Computed values

With r2SCAN on r2SCAN+rVV10 geometries, we obtain for a C atom (bonded to O and S, and to O of the surface) of intact adsorbed COS on hydroxylated monoclinic HfO2(-111), with 2.3 terminal OH and 2.3 bridging OH per nm² (coverage 0.76 per nm²) (remark: at best metastable, as a reacted form is lower) a Q_Bader of C (ground state) of 1.14 e.
With r2SCAN on r2SCAN+rVV10 geometries, we obtain for a C atom (in C5H15N2O3Sn; bonded to 3 H and O) of the adsorbed product of the step O-SnMe(NMe2)2* + O3 → O-Sn(NMe2)2(OOOMe)* (earlier: SnMe(NMe2)3 binds at O-H and loses NMe2 as HNMe2) on SiO2(101) (α-cristobalite, single SiOH: 4.9 nm⁻²) (at a coverage of 0.61/nm²) (remark: the product may have lower forms) a Q_Bader of C (ground state) of 0.45 e, a final-state Bader charge of C, including the core-hole charge of -0.62 e and a ΔN_Bader of the adsorbate (core-hole state minus ground state, overestimates charge transfer) of 0.06.
Calculations on a C atom (bonded to 3 H and C; one of 2 alike) of intact adsorbed acetylacetone (enol) on bare α-Al2O3 (1-102) substrate (at a coverage of 0.82/nm²) with r2SCAN on r2SCAN+rVV10 geometries (remark: at best metastable, as a reacted form is lower) yield a Q_Bader of C (ground state) of 0.01 e, a final-state Bader charge of C, including the core-hole charge of -1.15 e, a ΔN_Bader of the adsorbate (core-hole state minus ground state, overestimates charge transfer) of 0.13 and a highest minus lowest initial-state C 1s core-level shift (CLS) among like atoms of 0.10 eV.
Calculations on a C atom (bonded to 3 H and N) of intact adsorbed MeNH2 on bare Ir(111) (coverage 0.98 per nm²) with r2SCAN on r2SCAN+rVV10 geometries yield a Q_Bader of C (ground state) of 0.28 e, a final-state Bader charge of C, including the core-hole charge of -0.81 e and a ΔN_Bader of the adsorbate (core-hole state minus ground state, overestimates charge transfer) of 0.39.